DFT results

Formula  Symmetry  Case  Functional  Result  experiment
ZrTa2Ir9  P4/mmm  neutral Ir-site vacancy (VIr) (site 2 of 4), 24-atom cell  r2SCAN meta-GGA  DOS within ~0.4 eV of EF 0.579 states/eV per atom  -
Hf3VSe6Te2  Pm  two-dimensional crystal, 2 layers  HSE06+D3(BJ)  magnetic moment per atom 0.13 μ_B/atom  -
Ga3Al2P3Sb2(100)  Imm2  8.1 Å film  optPBE-vdW  ionisation energy 5.30 eV  -
SrAu2SiSe4(100)  I222  9.8 Å film  r2SCAN meta-GGA  surface energy γ 0.48 J/m2  -
Cs2Ga2As2O  C2/m  (110) surface, 7.6 Å film  r2SCAN+D4  surface energy γ 0.41 J/m2  -
Ag7Cu2  R-3  (10-11) surface, 8.3 Å film  r2SCAN meta-GGA  nearest-neighbor distance averaged over all atoms 2.641 Å; slab thickness between the outermost nuclei 7.825 Å; shortest interatomic distance 2.460 Å  -
Y2CuNi3Ge4  P-4m2  As substitutional on Ge (AsGe) (site 2 of 3), 1 in 12  DFT (PBEsol)  energy of substitution 0.00 eV  -
ZnBr2  I-42d  (110) surface, 10.2 Å film  HSE12  calculated minimum direct energy gap 4.837 eV  -
CaAu8Al4  C2/m  In substitutional on Al (InAl), 1 in 8  MS1  DOS within ~0.4 eV of EF 0.309 states/eV per atom  -
Sr2MgAg(110)  P4/mmm  5.5 Å film  r2SCAN meta-GGA  surface energy γ 0.46 J/m2  -
ZrTe2  P63mc  -  r2SCAN+D3(BJ)  lattice parameter a 3.984 Å; lattice parameter c 13.74 Å; density 6.091 g/cc; nearest-neighbor distance averaged over all atoms 2.903 Å; mean interlayer distance 6.871 Å  ZrTe2 (P-3m1): density = 6.38 g/cm³
ZrNiCuAl(110)  F-43m  6.5 Å film  DFT (PBEsol)  DOS within ~0.2 eV of EF 0.727 states/eV per atom  -